With r2SCAN on r2SCAN+rVV10 geometries, we obtain for a C atom (in C2F2; bonded to F and C, and to N of the surface) of reacted hexafluorobutadiene (split into C2F3 (on N and Si), C2F2 (on N and Si) and F (on Si)) on clean (0001) surface of β-Si3N4 (at a coverage of 0.67/nm²) (remark: the surface is metastable, as it has a lower form; other products may be lower) a Bader atomic charge q(C) in the electronic ground state of 0.87 e, a Bader charge on C in the core-hole state, including the charge of the hole of -0.11 e and an extra electrons in the adsorbate's Bader volumes with the core hole relative to the ground state (overestimate of charge transfer) of 0.92.